{"compound": "Hf3PdPt2Sn3", "space_group": "P3m1", "method": "r²SCAN+rVV10", "ρ [g/cm3]": 12.20, "formation energy with respect to competing phases [meV per atom]": 1, "E_coh [eV per atom]": 6.22}
{"compound": "YBi2O3Cl3", "space_group": "C2/m", "method": "r²SCAN+D4", "magnetization M [μB/atom]": 0.00}
{"compound": "LaCuSe₂", "space_group": "P2₁/c, no. 14", "method": "r2SCAN", "electron effective mass [m₀]": 0.49}
{"compound": "Li4TiO4", "space_group": "Cmcm", "method": "a learned potential, Reuss's bound at 300 K, on a structure that the potential relaxed and DFT didn't", "Reuss bulk modulus at room temperature from a machine-learning interatomic potential [GPa]": 78.7}
{"compound": "Cs₂LiPO₄", "space_group": "Cmc2₁, no. 36", "method": "G₀W₀@r²SCAN (with r²SCAN's spin-orbit coupling added)", "calculated min. direct gap (G0W0, incl. SOC) [eV]": 7.99, "calculated G₀W₀+SOC gap difference E_g(direct) − E_g(fundamental) [eV]": 0.01}
{"compound": "Mg₅SiSb₂", "space_group": "R3̄m, no. 166", "method": "HSE06", "calculated minimum vertical gap between the valence and conduction bands [eV]": 1.87}
{"compound": "In₂Sb₂Te₃Se₂", "space_group": "R3̄m, no. 166", "method": "r²SCAN+rVV10", "magnetization M [μB/atom]": 0.00}
{"compound": "TaNiB₂", "space_group": "Pnma, no. 62", "method": "PBEsol", "PBEsol orientation-averaged coefficient of linear thermal expansion α at room temperature in the full quasiharmonic approximation [ppm/K]": 6.3, "PBEsol thermal expansion mode cancellation ratio −α_neg/α_pos at room temperature [%]": 0.0}
{"compound": "AgZnScS₃", "space_group": "R3m, no. 160", "method": "PBEsol", "ferroelectric double-well depth [meV per atom]": 5.8, "ferroelectric switching barrier [meV per atom]": 25.8}
{"compound": "MgB₂C₂", "space_group": "P3̄m1, no. 164", "method": "r2SCAN", "volume [Å^3/atom]": 7.4}
{"compound": "yttrium cyanamide", "space_group": "C2/m, no. 12", "method": "r2SCAN", "calculated electronic band gap [eV]": 3.98}
{"compound": "BaLaPd₂P₂", "space_group": "P2₁, no. 4", "method": "r2SCAN", "ρ [g/cm3]": 6.67, "formation energy with respect to competing phases [meV per atom]": 87, "E_coh [eV per atom]": 4.69, "electronic DOS g(E_F) [per eV per atom]": 0.53}